[GFN1-xTB (tight binding)] W₃MoS₅Se₃ (space group #6), under 4 GPa (remark: doubtful): mean electron effective mass = 0.76 m_e
[AM05] BaFCl (space group #129), -1.5% biaxial strain in (100), no Poisson relaxation: mean electron effective mass = 0.59 m_e
[PBE+D3] CaGa4O7 (space group C2/c), -2% biaxial strain in the (001) plane: mean electron effective mass = 0.36 m_e
[PBE] ScSiGeNbO₈ (space group #119): mean electron effective mass = 2.25 m_e
[PBE] KLaO₂ (space group #166): mean electron effective mass = 0.84 m_e
[PBEsol] tetragonal GeO₂, [100] axis strained uniaxially by +0.8%: mean electron effective mass = 0.21 m_e
[PBE] SnScSbTe₄, nanosheet: mean electron effective mass = 0.19 m_e
[LDA] ZnSn₃O₄ (space group #99): mean electron effective mass = 0.44 m_e
[r2SCAN] InGaAlP₃ (space group #156): mean electron effective mass = 0.14 m_e
[PBE] HfTiS₄ (space group #11): mean electron effective mass = 0.46 m_e
[LDA] Cd₅S₃Se₂ (space group #160): mean electron effective mass = 0.07 m_e
[PBE] Mg2Zn4S5Se (space group P3m1): mean electron effective mass = 0.18 m_e
[r2SCAN] YGaO3 (space group P3m1): mean electron effective mass = 0.30 m_e
[PBEsol] AlCu₂InO₄ (space group #12): mean electron effective mass = 0.51 m_e
[PBEsol] MgCdSnGeO₆ (space group #146), [11̄00] axis strained uniaxially by -1%: mean electron effective mass = 0.23 m_e
[r²SCAN+rVV10] LaOBiS2 (space group P4/nmm), +1.5% uniaxial strain along [110], other dimensions held: mean electron effective mass = 0.23 m_e
[LDA (VWN)] Na2HfMoO6 (space group R3) (remark: doubtful): mean electron effective mass = 0.57 m_e
[r2SCAN] K2TeI6 (space group Fm-3m): mean electron effective mass = 0.28 m_e
[GLLB-SC] PbZn₃Se₂Te₂ (space group #8): mean electron effective mass = 0.21 m_e
[PBE] V₂O₅, nanosheet, uniaxially strained by +1.2% along a shortest lattice vector: mean electron effective mass = 2.22 m_e
[r2SCAN] Ba₂CaWO₆ (space group #87), -4.5% biaxial strain in (110), no Poisson relaxation (remark: doubtful): mean electron effective mass = 0.82 m_e
[PBE+D3(BJ)] Ga₃Al₂Sb₅ (space group #5): mean electron effective mass = 0.04 m_e
[mBJ] matlockite-type BaFI (space group P4/nmm), +0.8% uniaxial strain along [100]: mean electron effective mass = 0.53 m_e
[r2SCAN] half-Heusler NbFeBi (space group #216): mean electron effective mass = 0.36 m_e